{"compound": "monoclinic ZrO2", "space_group": "P21/c", "system": "S on O's site, charge 0, on the O site with 3 Zr at 2.05 to 2.16 Å", "method": "r2SCAN", "remark": "such values missed their lab check, which had only other elements", "initial-state E_B(defective) − E_B(pristine) for Zr 3d, averaged over 2 atoms 2.4 Å from the defect center [eV]": -0.16, "ΔE_B(Zr 3d) w.r.t. perfect bulk (initial-state approx., 1 atom, 2.6 Å from defect center) [eV]": 0.06, "ΔE_B(Zr 3d) w.r.t. perfect bulk (initial-state approx., 1 atom, 3.0 Å from defect center) [eV]": 0.06, "ΔE_B(Zr 3d) w.r.t. perfect bulk (initial-state approx., 1 atom, 3.2 Å from defect center) [eV]": 0.08, "ΔE_B(Zr 3d) w.r.t. perfect bulk (initial-state approx., 1 atom, 3.4 Å from defect center) [eV]": 0.14}